Within DFT (r2SCAN), neutral V_P (site 3 of 3) in Tc2P3 (space group #12) (supercell of 30 atoms, under phosphorus-rich conditions) is found to have an E_f of 2.00 eV.
Neutral Ni_W in WRu2Ni (space group #123) (32-atom host supercell, chemical potentials taken from the elemental phases) was studied in DFT (r2SCAN), where its E_f equals 1.22 eV.
Within DFT (PBEsol), matlockite-type BaFI(100) (13.8 Å thick film) is found to have an electron affinity (EA) of 1.43 eV.
LaYCu2O2Te2 (space group #99) was studied in PBE0, where its calculated largest eigenvalue gap in the neighborhood of the Fermi level equals 2.719 eV and its calculated ε(lowest unoccupied) − ε(highest occupied) equals 2.719 eV.
A (100)-oriented slab of Pd2Au6Al (with a thickness of about 14 Å, orientation given in the ordered crystal's own axes) was studied in hybrid DFT (HSE06) (remark: doubtful), where its vacuum work function equals 4.93 eV.
Within DFT (PBEsol), Pd6CuAs (space group #139) is found to have a cell volume per atom of 14.2 Å^3/atom.
Co3PdNi2 (space group #123) was studied in vdW-DF2, where its calculated energy band gap equals 0.00 eV.
Within DFT (r2SCAN), a neutral S vacancy (site 1 of 2) in MgCd4S3Te2 (space group I-4m2) (30-atom cell) is found to have an average nearest-neighbor outward relaxation at the defect site of -0.387 Å and a max. displacement of host atoms of 0.640 Å.
Within DFT (r2SCAN), a neutral Pt vacancy (4-fold site) in Y2Pt3AlSi4 (space group P-4m2) (30-atom cell) is found to have an average nearest-neighbor outward relaxation at the defect site of -0.020 Å and a max. displacement of host atoms of 0.036 Å.
Within hybrid DFT (HSE06), Nb4Co3IrPb4 (space group #215) is found to have a conduction-band effective mass of 0.69 m₀.
Within DFT (PBEsol), Mg4Bi2N(100) (space group #139) (10.9 Å thick film) is found to have a calculated energy band gap of 0.00 eV.
The (100) surface of Ga2AlNP2 (space group I-4m2) (7.3 Å film) was studied in AM05, where its ionisation energy equals 4.92 eV.